First-principles data

hexagonal InN, point defect Mo_i / DD-RSH-CAM (remark: an unsure finite-size correction; a lower state may be missing; the guest may have taken a host atom's site; a charge may not be stable; this method missed its lab check on levels) / zero-phonon line (ZPL) for hole capture at q = +5: 0.16 eV / lattice relaxation energy for hole capture by the +5 charge state: 0.58 eV / mean phonon energy E_ph for capture of a hole by the +5 charge state: 81 meV / lower bound on the HR factor for hole capture at charge +5: 7.2 / classical NMP hole-capture barrier (initial charge state +5): 0.08 eV
Al7BN8 in Cm, Mo on B's site, an ordered alloy / HSE06 hybrid DFT / zero-phonon line (ZPL) for hole capture at q = 0: 3.25 eV / lattice relaxation energy for hole capture by the 0 charge state: 0.80 eV / mean phonon energy E_ph for capture of a hole by the 0 charge state: 85 meV / lower bound on the HR factor for hole capture at charge 0: 9.4 / classical NMP hole-capture barrier (initial charge state 0): 1.88 eV / photoluminescence peak energy for radiative recombination of a valence-band hole with the defect in charge state 0: 2.45 eV
paratellurite (TeO2), point defect H_O / r2SCAN with HSE06 band edges (remark: this method missed its lab check on levels) / zero-phonon line (ZPL) for hole capture at q = -1: 2.70 eV / lattice relaxation energy for hole capture by the -1 charge state: 1.06 eV / mean phonon energy E_ph for capture of a hole by the -1 charge state: 61 meV / classical NMP hole-capture barrier (initial charge state -1): 0.63 eV / emission FWHM at 300 K for hole capture in charge state -1: 0.66 eV
zinc-blende GeSi, point defect Au_Ge / r2SCAN with HSE06 band edges / zero-phonon line (ZPL) for hole capture at q = -1: 0.57 eV
α-GeTe, point defect Co_Ge / HSE06 hybrid DFT (remark: this method missed its lab check on levels) / zero-phonon transition energy for electron capture by the q = 0 defect: 0.53 eV / Franck–Condon relaxation energy on electron trapping by the 0 charge state: 0.10 eV / PL band maximum ħω_max for radiative capture of a CBM electron in charge state 0: 0.43 eV / FWHM at 300 K of the luminescence from electron capture by a centre of charge 0: 0.17 eV
cubic diamond (C), point defect W_C / DD-RSH-CAM / zero-phonon transition energy for electron capture by the q = +1 defect: 4.22 eV / Franck–Condon relaxation energy on electron trapping by the +1 charge state: 0.19 eV / mean phonon energy ħω for electron capture at q = +1: 96 meV / lower bound on the electron–phonon coupling strength (Huang–Rhys S) for electron capture at defect charge +1: 2.0 / classical barrier for nonradiative electron capture in the +1 charge state: 21.10 eV / PL band maximum ħω_max for radiative capture of a CBM electron in charge state +1: 4.02 eV
Mg1 O1 in No. 225, point defect Fe_i / r2SCAN with HSE06 band edges (remark: a lower state may be missing) / zero-phonon line (ZPL) for hole capture at q = +1: 3.47 eV / lattice relaxation energy for hole capture by the +1 charge state: 1.57 eV / mean phonon energy E_ph for capture of a hole by the +1 charge state: 60 meV / lower bound on the HR factor for hole capture at charge +1: 26.0 / classical NMP hole-capture barrier (initial charge state +1): 0.58 eV / emission FWHM at 300 K for hole capture in charge state +1: 0.80 eV
c-BN, point defect W_i / HSE06 hybrid DFT (remark: a lower state may be missing; not converged with the cell's size; this method missed its lab check on levels) / zero-phonon transition energy for electron capture by the q = +1 defect: 3.37 eV / Franck–Condon relaxation energy on electron trapping by the +1 charge state: 0.50 eV / mean phonon energy ħω for electron capture at q = +1: 135 meV / lower bound on the electron–phonon coupling strength (Huang–Rhys S) for electron capture at defect charge +1: 3.7 / classical barrier for nonradiative electron capture in the +1 charge state: 4.08 eV / PL band maximum ħω_max for radiative capture of a CBM electron in charge state +1: 2.87 eV
2H-WS2, point defect Fe_i / r2SCAN+rVV10 with HSE06 band edges (remark: a lower state may be missing) / zero-phonon line (ZPL) for hole capture at q = 0: 0.89 eV / lattice relaxation energy for hole capture by the 0 charge state: 0.17 eV / mean phonon energy E_ph for capture of a hole by the 0 charge state: 41 meV / lower bound on the HR factor for hole capture at charge 0: 4.3 / classical NMP hole-capture barrier (initial charge state 0): 0.73 eV / emission FWHM at 300 K for hole capture in charge state 0: 0.24 eV
α-AlF3 in R-3c, interstitial H / r2SCAN with HSE06 band edges / zero-phonon line (ZPL) for hole capture at q = 0: 6.64 eV / lattice relaxation energy for hole capture by the 0 charge state: 4.80 eV / emission FWHM at 300 K for hole capture in charge state 0: 1.23 eV
Ga1 In1 O4 Zn1 in No. 160, point defect Ce_Ga / DD-RSH-CAM (remark: not checked against measurements) / zero-phonon line (ZPL) for hole capture at q = 0: 3.85 eV / lattice relaxation energy for hole capture by the 0 charge state: 1.19 eV / mean phonon energy E_ph for capture of a hole by the 0 charge state: 78 meV / lower bound on the HR factor for hole capture at charge 0: 15.3 / classical NMP hole-capture barrier (initial charge state 0): 1.50 eV / photoluminescence peak energy for radiative recombination of a valence-band hole with the defect in charge state 0: 2.67 eV
hawleyite (CdS), point defect Mo_i / DD-RSH-CAM (remark: a lower state may be missing; this method missed its lab check on levels) / zero-phonon line (ZPL) for hole capture at q = +2: 1.35 eV / lattice relaxation energy for hole capture by the +2 charge state: 1.10 eV / mean phonon energy E_ph for capture of a hole by the +2 charge state: 18 meV / lower bound on the HR factor for hole capture at charge +2: 60.3 / classical NMP hole-capture barrier (initial charge state +2): 0.01 eV